formula  space group  theory  electron effective mass [m_e]
La3AuO6 (lanthanum gold oxide)  P2/m  DFT (r2SCAN)  1.40
GeSb4S7  P21/m  r2SCAN+rVV10  0.42
KMnVS3 (potassium manganese vanadium sulfide)  Cmcm  DFT (r2SCAN)  0.91
TaCs3Te2S2  Fmm2  r2SCAN+rVV10  1.00
Rb3La2CeO6 (rubidium lanthanum cerium oxide)  C2/m  r2SCAN+U  0.70
C4H8N6  P21/c  r2SCAN+rVV10  4.10
Ba2As3O6Br  P21/m  DFT (r2SCAN)  1.70
Cs2HPO4·2H2O  P21/c  DFT (r2SCAN)  0.47
Ba3CrPu2O9 (barium chromium plutonium oxide)  P-3m1  DFT (r2SCAN)  17.00
VO2 (vanadium(IV) oxide)  Imm2  r2SCAN+U  4.60
PrBS3  Pna21  DFT (r2SCAN)  2.80
YSF (yttrium sulfofluoride)  C2/m  DFT (r2SCAN)  0.90
Ti2O(PO4)2·H2O  P21  DFT (r2SCAN)  17.00
Ba2TaAs3 (barium tantalum arsenide)  Cmce  r2SCAN+rVV10  0.32
InCsPo2  I4/mcm  r2SCAN+rVV10  0.28
LiCd2GaS4 (lithium cadmium gallium sulfide)  I-42m  DFT (r2SCAN)  0.24